Simulation summary

* LiS8 (P-1), at 3 GPa: rVV10 density of states within about 0.2 eV of the Fermi level 0.254 states/eV per atom
* Al4P2AsSb (Amm2), +1.5% biaxial strain in the (001) plane: r2SCAN lattice constant a 4.088 Å, lattice constant b 8.182 Å, lattice constant c 11.24 Å, density 3.238 g/cm³, mean distance to the nearest neighbour 2.443 Å, shortest distance from P to its first shell of neighbours 2.392 Å
* TiTa4 (R-3m): LDA density of states within about 0.2 eV of the Fermi level 1.499 states/eV per atom
* TaMoCo6 (P4/mmm): PBEsol density of states within about 0.2 eV of the Fermi level 0.936 states/eV per atom, shear modulus (Hill average) 159.4 GPa, Young's modulus (Hill average) 402.6 GPa, elastic constant C11 440.6 GPa, elastic constant C12 205.0 GPa, elastic constant C13 204.4 GPa
* Hg8Se5Te3 (P3m1): PBEsol elastic constant C44 11.43 GPa, Poisson's ratio (Hill average) 0.369, longitudinal speed of sound in a polycrystal 2.839 km/s, transverse speed of sound in a polycrystal 1.292 km/s, elastic Debye temperature 138.2 K
* Be3MgSeTe3 (R3m), -1.6% uniaxial strain along [0001]: PBEsol (remark: without LO-TO splitting) highest zone-center phonon frequency 546 cm⁻¹
* Sb2Se3 (R-3c): MS2 (remark: doubtful: it includes the strain energy of another functional's geometry) formation energy -0.15 eV per atom [experiment: Sb2Se3 (Pnma): formation enthalpy -0.265 eV/atom (298 K, high-temperature calorimetry)]
* Sc3ZrO (Pm-3m), at the lattice parameters of Y3ZrO: HSE12 density of states within about 0.2 eV of the Fermi level 0.914 states/eV per atom
* ZrRuNiSi2 (I-4m2): HISS density of states within about 0.2 eV of the Fermi level 0.313 states/eV per atom
* LuInC3N6 (R3c): HSE06 mean electron effective mass 0.81 electron masses
* PbGeSnSSe2 (Amm2): SevenNet-0 (machine-learned potential) highest zone-centre vibration of the computed cell 229.0 cm⁻¹
* alpha-PbO2-type SnO2: PBEsol (remark: without LO-TO splitting) highest zone-center phonon frequency 713 cm⁻¹ [experiment: SnO2 (rutile, P42/mnm): highest zone-centre phonon 776 cm⁻¹ (single crystal, B2g, Raman)]